Simulation summary

Crystal; Symmetry; Case; Method; Remark; γ_surf [J m-2]
ullmannite-type PdSbS; P2₁3; (001) surface plane, film thickness 12.5 Å; PBE; -; 0.40
příbramite (CuSbSe2); Pnma; (010) surface, 4.0 Å film; SevenNet-l3i5 (machine-learned potential); -; 0.09
lithium antimonide; P6₃/mmc; (11-20) surface plane, film thickness 6.8 Å; PBE+D3; doubtful: it includes the strain energy of another functional's geometry; 0.80
Mg₂AsI; R3m; (11-20) surface plane, film thickness 11.0 Å; PBE+D3(BJ); doubtful: it includes the strain energy of another functional's geometry; 0.46
Ru2GaBi; P21; (001) surface, 5.1 Å film; PBEsol; -; 0.80
Li2Mg; Cmcm; (100) surface, 7.3 Å film; PBE+D3(BJ); doubtful: it includes the strain energy of another functional's geometry; 0.80
NiCuAl2; Imm2; (100) surface, 8.2 Å film; LDA; doubtful: it includes the strain energy of another functional's geometry; 1.64
HfZrC; Pmn2₁; (100) surface plane, film thickness 8.3 Å; PBEsol; doubtful: it includes the strain energy of another functional's geometry; 2.68
Sn₃SeTe₂; C2/m; (010) surface plane, film thickness 6.6 Å; MACE-MPA-0 (machine-learned potential); -; 0.39
AgLiCl₂; R-3m; (10-10) surface plane, film thickness 6.4 Å; PBE; doubtful: it includes the strain energy of another functional's geometry; 0.32
chalcopyrite NaPN2; I-42d; (110) surface, 10.5 Å film; r²SCAN; doubtful: it includes the strain energy of another functional's geometry; 1.56
ordered In₀.₄Ga₀.₂Al₀.₄As; R3m; (11-20) surface plane, film thickness 6.2 Å; PBEsol; -; 0.68
SiCO₄; C222₁; (110) surface plane, film thickness 4.5 Å; r²SCAN; doubtful: it includes the strain energy of another functional's geometry; 0.59
MoReS₂Te₂; Imm2; (110) surface plane, film thickness 15.1 Å; PBE; doubtful: it includes the strain energy of another functional's geometry; 0.41
NaScZn4N4; P2/m; (100) surface, 17.3 Å film; PET-OMAD-S (machine-learned potential); -; 0.73
SrAlSi; P-6m2; (11-20) surface plane, film thickness 6.4 Å; WC; doubtful: it includes the strain energy of another functional's geometry; 1.01